| crystal | symmetry | case | theory | remark | result |
|---|---|---|---|---|---|
| metal–ligand bond scission on Ir(211) (Ir(cyclo[C(CH2)CHCHCHCH])(cod)* → Ir(cod)* + cyclo[C(CH2)CHCHCHCH]*) | - | cod: 1,5-cyclooctadiene | harmonic transition-state theory on rev-vdW-DF2 | this method missed its lab check on barriers; an adsorbate's ring lies on the surface, and has nearly left its metal | 200 °C forward rate constant, log10(k/s⁻¹) 9.6; 300 °C forward rate constant, log10(k/s⁻¹) 10.2; 400 °C forward rate constant, log10(k/s⁻¹) 10.7 |
| α-cristobalite SiO2(101) with 4.9 single silanols per nm² | - | surface O atom (bonded to Si, and to Ru of the adsorbate; 0.4 Å below the adsorbate-free surface's top heavy atom) beside the adsorbed product of the step O-Ru(EtCp)* + H2O + H2O → O-Ru(OH)* + EtCpH + H2O (earlier: Ru(EtCp)(dmpd) binds at O-H and loses dmpd as Hdmpd; dmpd = 2,4-dimethylpentadienyl), coverage 0.61 per nm² | r²SCAN+rVV10 | the product may have lower forms | r(O-Si) 1.62 Å; bond length between surface O and adsorbate Ru 1.96 Å |
| Si(111) terminated with one Br per outermost Si atom | - | etch step (*Si)3SiBr + Cl(g) → Si-Cl-Si, with the radical bridging the two atoms whose bond has parted (Cl• breaking the Si-Si back bond), A = 1.15 nm² per surface cell | rev-vdW-DF2//r²SCAN+rVV10 | r2SCAN+rVV10 missed its lab check on barriers; a higher saddle may lie on the way; a lower path may exist; any barrier to the etchant's arrival is left out; semilocal DFT tends to lower or remove radicals' barriers; the saddle covers only a later part of the step; without the halogen atom's spin-orbit coupling | E_TS relative to the separated reactants 0.38 eV |
| Mo(acac)2* + H* → Mo(acac)* + Hacac* on Mo(111) | - | Hacac: acetylacetone (enol), acac: acetylacetonate | r²SCAN+rVV10//rev-vdW-DF2 | this method puts whole depositions too far uphill | ΔE_rxn (species adsorbed separately) 0.95 eV |
| vitreous GeSe | - | reaction Ge-Ge + H2 → Ge-H + H-Ge of one molecule with one Ge-Ge bond, at one 2.7 Å bond selected for low transition-state energy, attacked Ge coordinated by 3 Se and 1 Ge, leaving Ge by 2 Se and 2 Ge, its other bonds at 101°, 113° and 127° to the breaking bond | PBE0-D3(BJ) on r²SCAN+rVV10 geometries | a learned potential made the glass | theoretical zone-centre energy gap of the cell prior to the molecule's arrival 1.92 eV; theoretical supercell band gap at Γ with the unreacted molecule nearby 1.83 eV; theoretical Γ-point band gap of the cell at the transition state 1.81 eV; theoretical band gap E_g of the simulation cell (Γ point, product) 1.86 eV |
| hydroxylated monoclinic ZrO2(001), with 7.5 bridging OH per nm², after replacing 3.7 OH per nm² by Br | - | 1.07 nm² cell | r²SCAN+rVV10 | - | N_broken (back bonds, per cell) 0 |
| wurtzite GaN | P63mc | Sc on Ga's site next to interstitial F, charge 0, spin 1/2, about Cs symmetry, nucleus: Ga with 4 N at 1.95 to 1.96 Å, 2.7 Å from the atom with the most spin | DD-PBE0 on HSE06 geometries | this charge is never the stable one; the isotropic part lacks core polarization | A_iso(⁶⁹Ga) -22.3 MHz; anisotropic part (A∥ − a_iso)/2 of the ⁶⁹Ga hyperfine interaction 0.71 MHz |
| Si2N2O | Cmc21 | Co on Si's site, net spin 4 μB at charge -1 and 3 μB at charge -2 | HISS | such values missed their lab check | vertical photoluminescence energy for electron capture at charge -1 2.85 eV; vertical optical transition energy for electron ionization at q = -2 4.51 eV; vertical transition energy for radiative hole capture, initial charge state -2 2.92 eV; vertical hole photoionization energy of the defect in charge state -1 4.58 eV |
| silicon-germanium bond oxidation by an aqueous etchant of H2O2 plus HCl in the SiH(OH)2-GeH3 cluster used to model SiGe | - | 3 more explicit waters, c(etchant) = 1 mol/L, etchant preassembled, oxidation in multiple steps | ωB97M-V/SMD//B3LYP-D4 | this method missed its lab check; ωB97M-V's barriers for Ge and SiGe are far above those from measured etch rates | gas-phase electronic energy term in the Gibbs free energy barrier ΔG‡ at 25 °C 11.4 kJ mol⁻¹; implicit-solvent correction to the activation free energy at 25 °C 21.9 kJ mol⁻¹; ZPE correction to the activation free energy at 25 °C -0.2 kJ mol⁻¹; thermal enthalpy contribution to ΔG‡ at 25 °C -1.1 kJ mol⁻¹; ΔG‡ − ΔH‡ at 25 °C (entropic term, −TΔS‡) 54.5 kJ mol⁻¹ |
| α-Al2O3 | - | substitutional As impurity at the O site, total spin moment of 0 μB in the +5 charge state and 1 μB in the +4 charge state | HISS | it has rearranged away from the named sites; an unsure charge correction; such values missed their lab check | PL band width W(0 K) for electron capture by the +5 state 0.73 eV; emission bandwidth at 0 K for hole capture by a center of charge +4 0.72 eV |
| wurtzite AlN | - | substitutional W impurity at the Al site, total spin moment of 4 μB in the -1 charge state and 5 μB in the -2 charge state | DFT-HSE06 | - | configuration coordinate displacement ΔQ for the -1/-2 transition 4.82 amu^½ Å; max. atomic displacement, -1/-2 0.32 Å |
| SiC | F-43m | in hydrostatic tension | DFT-r2SCAN | - | volumetric strain at 0.8% mean normal strain 2.4 %; volumetric strain at 2% mean normal strain 6.1 %; volumetric strain at 4% mean normal strain 12.5 %; volumetric strain at 6% mean normal strain 19.1 %; volumetric strain at 8% mean normal strain 26.0 %; volumetric strain at 10% mean normal strain 33.1 % |
| pre-reaction adduct of Mo(CO)5 and SiH(OSiH3)3 on the gas-phase pathway to MoH(Si(OSiH3)3)(CO)5 | - | singlet; second reactant: a molecular model of a hydride; surface modeled: silica | ωB97M-V//ωB97X-D3(BJ) | not checked against measurements | relative enthalpy ΔH at 298 K (isolated reactants taken as zero) -81.3 kJ mol⁻¹ |
| alpha-Si3N4 | - | substitutional Er impurity at the Si site, Wyckoff position 6c, coordinated by 4 N at an average distance of 1.74 Å | DFT-HSE06 | this charge state isn't settled | d_NN(Er–N) at q = -3 2.10 Å; off-center distance of the Er dopant, charge state -3 0.23 Å |
| amorphous In-Ga-Zn oxide (In:Ga:Zn = 2:1:3) | - | Zn atom (bonded to 5 O; 3.33 Å from the defect) at an O vacancy (charge +2; the missing O was bonded to 1 In, 1 Ga and 2 Zn; nearest metals Zn at 2.1 Å, Zn at 2.3 Å, In at 2.4 Å, Ga at 2.4 Å and Zn at 3.3 Å) | DFT-r2SCAN | such values missed their lab check; a learned potential made the glass | nuclear quadrupole coupling constant C_Q of ⁶⁷Zn -19.4 MHz; asymmetry η_Q of the quadrupole coupling tensor 0.74 |
| amorphous In-Ga oxide (In:Ga = 1:2) | - | H atom (neighbours Ga at 1.52 Å (which has 3 O); nearest O at 2.35 and 2.57 Å) at an O vacancy holding one H (charge -1; as H on metal; the missing O was bonded to 3 Ga; nearest metals Ga at 2.0 Å, Ga at 2.0 Å, Ga at 2.6 Å, In at 3.2 Å and Ga at 3.3 Å) | DFT-r2SCAN | such values missed their lab check, which had only other elements; a learned potential made the glass; metals trap two of the electrons, and in HSE06 such forms are almost never as stable as charge +1 | ²H C_Q 0.086 MHz; asymmetry η_Q of the quadrupole coupling tensor 0.07 |
| diffusion of the interstitial H along the Σ9 (221)[1-10] symmetric tilt grain boundary in CsCl-type RuAl | - | - | RPBE | not checked against measurements | migration barrier E_m, [1-10] direction 0.36 eV; migration barrier E_m, [11-4] direction 0.65 eV; migration barrier along the easiest direction, referenced to bulk 0.17 eV; migration barrier in the easiest direction minus the bulk's, plus the segregation energy -0.23 eV |
| intergranular diffusion of Te along the Σ5 (310)[001] symmetrical tilt boundary in fcc Rh | - | - | DFT-PBEsol | the same calculation in r2SCAN missed its lab check; may depend on the cell's width | diffusion barrier of the Te interstitial or interstitialcy along [001] 0.61 eV |
| free-standing α-Ga2O3(10-10) slab (corundum, R-3c) with 13 cation layers | - | indices based on a 5.0 × 5.0 × 13.4 Å unit cell, bare surfaces | r²SCAN+rVV10 | not checked against measurements | mean cation q_Bader (cation layer 7 from the surface, two-face average) 1.98 e |
| the reaction cyclo[CH(SiH3)CHCHCHCH]* → (Cp)* + SiH3* on Mo/Si-terminated tetragonal MoSi2(110) | - | - | optB88-vdW//rev-vdW-DF2 | the same calculation in rev-vdW-DF2 missed its lab check; the barrier may be far too high, as the path may not begin at the reactant's lowest pose | E_a from the adsorbed reactant 1.15 eV; E_TS − E(gas-phase reactant) -1.09 eV |
| dissociation of GaCl2(NiPr2) into GaCl(NiPr2) and Cl in the gas phase | - | - | r²SCAN-D4//ωB97X-D3(BJ) | not checked against measurements | bond dissociation energy at 0 K 4.28 eV |
| O3/H(1 ML, fcc)/Co(0001) | - | coverage 1.19 per nm², reacted: split into O2H (with H from the surface, on Co) and O (on Co), 1 O-O bond opened | r²SCAN+rVV10 | not checked against measurements; other products may be lower | reaction energy for chemisorption from the gas, with reaction at the surface (negative = exothermic) -4.09 eV |
| amorphous In-Ga-Zn oxide (In:Ga:Zn = 2:3:1) | - | O atom (bonded to 1 In and 2 Ga; 3.39 Å from the defect) at an O vacancy (charge 0; the missing O was bonded to 2 In, 1 Ga and 1 Zn; nearest metals In at 1.9 Å, Ga at 2.2 Å, Zn at 2.4 Å, In at 2.8 Å and Ga at 3.5 Å) | DFT-r2SCAN | not checked against measurements; a learned potential made the glass; with the core hole its sign may differ | initial-state O 1s core-level shift (CLS) from the mean O binding energy in the defect-free film 0.26 eV; initial-state chemical shift of the O 1s XPS binding energy from the same atom's defect-free value -0.01 eV |
| CaF2 | Fm-3m | substitutional Pb impurity at the Ca site | DFT-HSE06 | spin-orbit coupling matters here, and is left out; the host's gap may be too narrow | transition level (4-/3-) above E_v 9.13 eV; transition level (4-/3-) below E_c 0.31 eV |